At the PBEsol level, Ta2NbWGe2Si6 (I4mm) (remark: doubtful) shows an enthalpy of mixing ΔH_mix from the P4mm end members TaWGeSi3 and TaNbGeSi3 of -3.134 meV per atom.